Computed values

hydroxylated m-HfO$_{2}$($\bar{1}$11) (2.3 terminal OH nm⁻², 2.3 bridging OH nm⁻²), reaction O-H* + WF6 → O-WF5* + HF (first ligand exchange), cell cross-section 1.31 nm² parallel to the surface by rev-vdW-DF2//r2SCAN+rVV10 (remark: not checked against measurements; other bonds change too) -> energy of adsorption before reaction, with negative values for bound states -2.05 eV, reaction energy ΔE, separated reactants → separated products -1.65 eV, reaction energy excluding product desorption (separated reactants to adsorbed products) -1.58 eV
vacant O site near the boundary between non-crystalline HfO$_{2}$ and non-crystalline InGa$_{3}$Zn$_{2}$O$_{8}$, 1.0 Å into the amorphous HfO2 from interface 1, total charge 0, reaction: the O vacancy + H2 → 2 H on its cations by HSE06 (remark: one path at one site in one model; the H2 is bound to the site; an end point may not be fully relaxed; more than one step, with one saddle converged; the path dips below its end; not checked against measurements) -> energy of the transition state relative to the final state 1.59 eV